r2SCAN+rVV10 run on SnCs2Se3 (space group C2/m) finished: formation energy = -1.11 eV per atom
HSE06 run on pyrite-type SnO2 (space group Pa-3) finished: formation energy = -1.57 eV per atom [observed: SnO2 (rutile, P42/mnm): formation enthalpy -138.8 kcal/mol]
r2SCAN+rVV10 run on AgSc2Si2 (space group P4/mbm) finished: formation energy = -0.68 eV per atom
B3LYP run on ScY2N3 (space group C2/m) finished: formation energy = -1.91 eV per atom
r2SCAN run on Nd2O2(CN2) (space group P-3m1) finished: formation energy = -2.29 eV per atom
r2SCAN run on Ru2CeGe2 (space group I4/mmm) finished: formation energy = -0.72 eV per atom
r2SCAN run on Ti3H4 (space group Fd-3m) finished: formation energy = -0.44 eV per atom
rev-vdW-DF2 run on ZrSiPo (space group P4/nmm) finished: formation energy = -0.65 eV per atom
r2SCAN run on ZnSrAs2O7 (space group P21/c) finished: formation energy = -1.91 eV per atom
r2SCAN run on hexagonal InYO3 (space group P63cm) finished: formation energy = -2.86 eV per atom
r2SCAN run on Mg3Os2P2 (space group Cmcm) finished: formation energy = -0.32 eV per atom
r2SCAN+rVV10 run on La3InTe6 (space group P21212) finished: formation energy = -1.52 eV per atom
r2SCAN+rVV10 run on Ba3Zr2O7 (space group I4/mmm) finished: formation energy = -3.55 eV per atom
r2SCAN+D4 run on Ir3Ho4 (space group R-3m) finished: formation energy = -0.94 eV per atom
r2SCANh run on ordered HgGeAs0.5P1.5 (space group C2) finished: formation energy = -0.01 eV per atom
r2SCAN run on NbMnGe (space group P-62m) finished: formation energy = -0.43 eV per atom